First-principles data

Q: What does HISS give for ZrNiCuSi2 (space group I-4m2)?
A: The calculated bandgap energy is 0.00 eV.

Task: estimate the TM result for Sr3VPO8 (space group R3m).
Answer: formation enthalpy -2.98 eV atom⁻¹

Q: What does LDA give for NbGa (space group Cmcm) (-1% biaxial strain parallel to (010))?
A: The atomic volume is 15.6 Å³ per atom.

Q: What does PBEsol give for Ba2CaTe3 (space group P-3m1)?
A: The CBM effective mass is 0.35 m₀.

Q: What does SCAN+rVV10 give for CsCuPo (space group P4/nmm) (remark: doubtful: the gap is so narrow that the bands may be crossed or inverted)?
A: The calculated bandgap energy is 0.14 eV.

Task: estimate the SevenNet-0 (machine-learned potential) result for ScNi2Ge2 (space group I4/mmm).
Answer: formation enthalpy -0.62 eV atom⁻¹

Task: estimate the HSE06 result for ordered Mo0.5W0.5Ge2 (space group Cmmm) (at 3 GPa).
Answer: calculated bandgap energy 0.00 eV

Task: estimate the SevenNet-l3i5+D3(BJ) (machine-learned potential) result for RbScZnBrCl5 (space group P1).
Answer: polycrystalline transverse sound velocity 1.516 km/s and θD^el 164.8 K